r²SCAN with half a core hole gives an O atom (neighbours Ga at 1.93 Å (which has 5 O), In at 2.16 Å (6 O), In at 2.20 Å (6 O)) in a-InGaZnO4 (defect-free, melt-quenched sample 4, broadened by 1 eV, energy scale aligned to the experimental peak of ZnO) (remark: not checked against measurements; a learned potential made the glass) an oxygen K-edge photoabsorption cross section at peak 1 of 3 of 1.21 Mb, an O K-edge XAS intensity at the top of peak 2 of 3 (as a cross section) of 0.83 Mb and a σ_peak (O K-edge XAS, peak 3 of 3) of 0.77 Mb.